Calculated properties

monoclinic C5H11KO8S (P21) was studied in r2SCAN and r2SCAN+rVV10 (remark: signs depend on the cell's orientation), where its ionic contribution to the electro-optic coefficient r32 equals -0.33 pm/V, its ionic contribution to the electro-optic coefficient r12 equals 0.05 pm/V, its ionic contribution to the electro-optic coefficient r63 equals 0.25 pm/V, its ionic contribution to the electro-optic coefficient r41 equals -0.05 pm/V, its ionic contribution to the electro-optic coefficient r22 equals 0.00 pm/V and its ionic contribution to the electro-optic coefficient r61 equals -0.15 pm/V.